[MACE-MPA-0 (machine-learned potential)] GeSi2N4 in P21/m, (010) surface, 4.4 Å film: surface energy = 2.26 J/m²
[PW91] (11-20)-oriented ordered Sc0.5In0.5N surface in P3m1, 3.5 Å thick layer (remark: doubtful: it includes the strain energy of another functional's geometry): surface energy = 1.31 J/m²